DFT results

1. MoCr₄Al in F4̄3m: PBEsol+DMFT maximum PM-phase persistent d-shell moment 0.115 μ_B, maximum instantaneous local moment of a d shell 1.937 μ_B, quasiparticle mass enhancement 1/Z 1.225
2. BaLaMn₂S₅ in P4/mmm: PBEsol+DMFT maximum PM-phase persistent d-shell moment 3.862 μ_B, maximum instantaneous local moment of a d shell 3.987 μ_B
3. Rh₃CuZn₄ in Cmcm: PBEsol+DMFT maximum PM-phase persistent d-shell moment 0.040 μ_B, maximum instantaneous local moment of a d shell 1.037 μ_B, quasiparticle mass enhancement 1/Z 1.084
4. CrPb₄S₂Te₃ in I4mm: PBEsol+DMFT maximum PM-phase persistent d-shell moment 4.195 μ_B, maximum instantaneous local moment of a d shell 4.294 μ_B
5. Ir₅Cu₂Ni in R3̄m: PBEsol+DMFT maximum PM-phase persistent d-shell moment 0.199 μ_B, maximum instantaneous local moment of a d shell 1.075 μ_B, quasiparticle mass enhancement 1/Z 1.084
6. GdCr₂Ge₂ in I4/mmm, fixed NpCr₂Ge₂ cell: PBEsol+DMFT maximum PM-phase persistent d-shell moment 1.833 μ_B, maximum instantaneous local moment of a d shell 2.670 μ_B, quasiparticle mass enhancement 1/Z 3.598
7. MnRh₂Cd₄ in P4/mmm: PBEsol+DMFT maximum PM-phase persistent d-shell moment 3.657 μ_B, maximum instantaneous local moment of a d shell 3.748 μ_B
8. Co3Ni3GeSi5 in Pmm2, -1% biaxial strain in the (001) plane: PBEsol+DMFT maximum PM-phase persistent d-shell moment 0.296 μ_B, maximum instantaneous local moment of a d shell 1.352 μ_B, quasiparticle mass enhancement 1/Z 1.547
9. bilayer nickelate La₃Ni₂O₆, at 4 GPa: PBEsol+DMFT maximum PM-phase persistent d-shell moment 1.341 μ_B, maximum instantaneous local moment of a d shell 1.578 μ_B
10. HfMnCoPt in Pmmm, -0.5% (001) biaxial strain: PBEsol+DMFT maximum PM-phase persistent d-shell moment 3.185 μ_B, maximum instantaneous local moment of a d shell 3.412 μ_B
11. LuFeNSe in P4/mmm: PBEsol+DMFT (remark: not the ground state) maximum PM-phase persistent d-shell moment 3.708 μ_B, maximum instantaneous local moment of a d shell 3.752 μ_B
12. Nb₆Fe₇ mu phase: PBEsol+DMFT maximum PM-phase persistent d-shell moment 0.932 μ_B, maximum instantaneous local moment of a d shell 2.036 μ_B, quasiparticle mass enhancement 1/Z 1.944